Crystal; Symmetry; System; Functional; Result
LiTmZrSe4; P4_122; -; r²SCAN; formation enthalpy -1.79 eV per atom
Hf2TaAlC2; P6_3/mmc; (10-10)-oriented surface; r²SCAN; work function Φ 3.81 eV